Calculated properties

* Au2 Nb3 (I4/mmm, #139): rev-vdW-DF2 density of states within about 0.4 eV of the Fermi level 0.671 states/eV per atom
* SrCu2O2 (I41/amd): r2SCAN+rVV10 theoretical widest gap near the Fermi level 2.095 eV, theoretical gap between filled and empty levels 2.095 eV; vs observed: band gap = 3.3 eV (tetragonal, direct)
* Co2 Ir1 Ti1 (P4/mmm, #123), Vac_Ti^{0}, 32-atom supercell, elemental reference states: PET-OMat-S (machine-learned potential) defect formation energy 4.42 eV
* Ag2 Ge1 S2 Te1 (Imm2, #44), (100) surface plane, film thickness 8.3 Å: optB88-vdW theoretical smallest direct gap 1.253 eV